DFT results

crystal & symmetry & theory & result \\
\hline
Y$_2$Pd$_3$Au$_2$ & C2/m & DFT (r2SCAN) & elastic constant (C44) 66.7 GPa; elastic constant (C55) 35.2 GPa; elastic constant (C66) 56.8 GPa; elastic constant (C15) -16.8 GPa; elastic constant (C25) -2.8 GPa; elastic constant (C35) -5.8 GPa \\
K3NaH4 & Cmmm & hybrid DFT (HSE06) & calculated least direct gap 4.19 eV; calculated band gap with spin-orbit coupling 4.06 eV \\
Sc$_2$Pt$_2$CuZn & Ibam & DFT (r2SCAN) & volume 17 Å³ per atom \\
Rb$_2$AgSb & Cmcm & r2SCAN+rVV10 & calculated band gap 1.5 eV \\
Rb2Mn(HPO4)(H2PO4)F2 & P21 & r2SCAN+U & magnetisation 0.21 T \\
PbCuCmSe$_3$ & Cmcm & r2SCAN+rVV10 & nearest neighbours (Cu–Se) 2.44 Å; nearest neighbours (Cm–Se) 2.89 Å; nearest neighbours (Pb–Se) 3.11 Å \\
RbIrO$_4$ & C2/c & DFT (r2SCAN) & cohesive energy with spin-orbit coupling 4.08 eV/atom \\
ScAlB$_3$ & Cmcm & DFT (r2SCAN) & reflectance (450 nm) 40 %; reflectance (550 nm) 40 %; reflectance (633 nm) 44 %; reflectance (650 nm) 44 % \\